Calculations on Sr$_2$LaTaO$_6$ (R-3, rhombohedral) (on the lattice of Ca2LaTaO6) with r²SCAN (remark: doubtful) yield a harmonic average of the effective mass of holes over crystal directions of 2.459 mₑ.